DFT results

[r2SCAN+rVV10 on r2SCAN geometries] fluorinated monoclinic HfO2(001), with 7.6 bridging F per nm², then modified (added HF: 0.9 per nm²), recoil ejection of F from the surface, outward normal impulse on an outermost fluorine atom bound to 1 surface hafnium atom, 1.06 nm² simulation cell at 0 K (remark: not checked against measurements): neutral F removal energy at frozen geometry = 7.30 eV
[r2SCAN with HSE06 band edges] YAG (Al5O12Y3), interstitial argon atom (Ar_i) (remark: the carriers may be the host's own; a lower state may be missing; the guest may have taken a host atom's site; the host's gap may be too narrow; the carriers probably lie mostly on the host's atoms): transition level ε(2+/0) measured from the VBM = 2.69 eV, transition level ε(2+/0) measured down from the CBM = 3.57 eV
[HSE06] interstitial H near the interface of amorphous Al2O3 on ZnO(11-20), 2.7 Å into the amorphous Al2O3 from interface 1, bonded to 1 O at charge +1, bonded to 2 Al at charge -1, Fermi level at the VBM of ZnO, against H2 molecules (remark: one site in one model; not checked against measurements): formation energy (q = -1) = 3.76 eV
[r2SCAN + Landauer transport] Mn replacing Co at the Σ = 3 (112)[1-10] symmetrical tilt grain boundary in C1 (fluorite) CoSi2, segregant areal density 2.89 nm^-2 (remark: this method missed its lab check on pure metals' clean boundaries; the solute changed the boundary's structure; what a magnetic solute adds depends strongly on the functional; may not be converged): excess specific resistance relative to the clean boundary = 0.43 fΩ m², resistance-area product = 2.14 fΩ m², 1 − T̄ (T̄ = mean electron transmission probability) = 63.5 %, Landauer conductance per unit area = 0.2964 ×10¹⁵ S/m²
[HSE06] wurtzite AlN (space group P63mc), manganese at the aluminum position (MnAl), total magnetic moment 2 μB for q = +2 and 3 μB for q = +1 (remark: such barriers missed their lab check, and real ones can be far lower): classical hole capture barrier at charge +1 from the configuration coordinate diagram = 0.00 eV, non-radiative hole-capture barrier by Marcus theory, starting from charge state +1 = 0.00 eV
[rev-vdW-DF2] reaction 1/3 AlH3(N(CH3)3)(g) + 1/3 [CuI]3(g) → Cu(s) + 1/3 AlI3(g) + 1/3 N(CH3)3(g) + 1/2 H2(g) (remark: this method missed its lab check, putting depositions too far uphill): electronic energy change of the reaction, ΔE = -0.79 eV, free energy change of the reaction at 200 °C, 1 bar of each gas = -1.04 eV, free energy change of the reaction at 300 °C, 1 bar of each gas = -1.09 eV, free energy change of the reaction at 400 °C, 1 bar of each gas = -1.14 eV
[RPBE//r2SCAN+rVV10] Si(100)-(2×1), with one F on each dimer atom, etch step (*O)(*Si)(*SiF)SiF + F(g) → (*O)(*Si)SiF2 + *SiF• (F• breaking the Si-Si dimer bond; O inserted in one of its back bonds), 1.18 nm² cell (remark: not checked against measurements): energy of reaction, separated reactants to product = -3.85 eV
[PBE0-D3(BJ) on r2SCAN+rVV10 geometries] silicon oxycarbide (amorphous, 9 at% C, 0 at% H, model formula Si42C10O64), reaction Si-O + H2S → Si-SH + H-O of one molecule with one Si-O bond, single site chosen for a low-energy transition state: bond length 1.68 Å, Si under attack with 3 O and 1 C neighbors, departing O with 2 Si neighbors and a bond angle of 125° (remark: the same calculation in r2SCAN+rVV10 missed its lab check on reaction energies; the glass is a bond-switching model): ΔE_rxn (vs. free molecule + empty glass, negative = favourable) = -0.97 eV